rearranged form of bare β-Si3N4(0001), after replacing 2 N by 3 O at 0.7 places per nm², 1.50 nm^2 surface supercell; r2SCAN+rVV10; number of broken back bonds in the cell 0.0
low-density a-InGaZnO4 (ρ = 5.24 g/cm³), O atom (bonded to 2 Ga and 2 Zn; to 1 Ga and 2 Zn without the defect; 3.82 Å from the defect) at an O vacancy (charge +2; the missing O was bonded to 1 In, 2 Ga and 1 Zn; nearest metals Ga at 1.9 Å, Ga at 2.0 Å, Zn at 2.1 Å, In at 2.5 Å and Zn at 3.7 Å); HSE06 on r2SCAN geometries (remark: such values missed their lab check; a learned potential made the glass; includes a lasting rearrangement of the glass; the sign means little, as η is near 1); quadrupole coupling C_Q of ¹⁷O 1.84 MHz
BF3/Ir(111); rev-vdW-DF2; F-B bond length within the adsorbate 1.32 Å
alpha-quartz silicon(IV) oxide (P3_221, trigonal), complex formed by fluorine in an interstitial position and hydrogen in an interstitial position, μ_tot(q = +1) = 1 μB, μ_tot(q = 0) = 0 μB, q = +1 in a metastable atomic configuration; DD-r2SCAN (remark: from an extrapolated curve; such barriers missed their lab check, and real ones can be far lower); classical capture barrier from the configuration-coordinate curves (hole capture at charge 0) 0.00 eV; Marcus capture barrier (hole capture at charge 0) 0.02 eV